Calculations on cesium bismuth hydride (Cs2BiH) (#62) (shells: Bi 6p) with PBEsol-1/2 on Bi 6p yield an excess of the least direct gap over the band gap in PBEsol-1/2 on Bi 6p of 0.00 eV.